First-principles data

According to r²SCAN0, F36MgPt6Sr4Zn (P1) has a calculated band gap of 5.96 eV. According to r²SCAN, clinopyroxene calcium magnesium metasilicate has a calculated band gap of 5.96 eV. According to HSE, CuMg3AlTe5 (P1) has a calculated band gap of 2.67 eV. According to HSE, Ba2Ca3H12Rb2 (R-3) has a calculated band gap of 3.97 eV. At the HSE06 with spin-orbit coupling level, As4HgSi2Zn (I-4) shows a calculated band gap of 1.41 eV. According to r²SCAN, Al5Ir3Os (Cmmm) has a calculated band gap of 0.00 eV. At the r²SCAN+U level, Cr6O25Sb8 (P-1) shows a calculated band gap of 1.51 eV. According to HSE, Cs2MnSe2 (P42/m) has a calculated band gap of 2.65 eV. At the HSE level, F3GaRb (P4/nmm) shows a calculated band gap of 4.98 eV. At the r²SCAN level, Be2O7SiY2 (P2_1) shows a calculated band gap of 5.12 eV. According to r²SCANh, Be8GaTe12Zn3 (P1) has a calculated band gap of 1.20 eV. At the HSE level, O8Si3Sr2 (P2_1/c) shows a calculated band gap of 6.21 eV. According to HSE, scandium(III) telluride (R-3c) has a calculated band gap of 0.99 eV. At the HSE level, In2O5Si (P-1) shows a calculated band gap of 4.11 eV. According to DD-r²SCANH with spin-orbit coupling, zircon-type tantalum borate has a calculated band gap of 5.96 eV. According to r²SCAN+rVV10, LaTe2Tl (P6_3/mmc) has a calculated band gap of 1.40 eV. According to HSE, GeO6Ti2 (I4_1/amd) has a calculated band gap of 3.87 eV. At the r²SCAN+rVV10 level, CdSe4Y2 (Pnma) shows a calculated band gap of 2.24 eV. According to r²SCAN, AlH2IrTh (P6_3/mmc) has a calculated band gap of 0.00 eV. At the HSE level, Mg2PtO4 (P1) shows a calculated band gap of 2.75 eV. According to HSE, Cr3MnFe4Al8Si8 (Cmm2) has a calculated band gap of 0.00 eV. According to r²SCAN, Ag8Ga7MoS12Te4 (P1) has a calculated band gap of 0.37 eV. According to HSE, Ca2Cd2O12Si3Zr (I4_1/acd) has a calculated band gap of 4.20 eV. According to HSE, SrAl2S4 (I422) has a calculated band gap of 4.95 eV.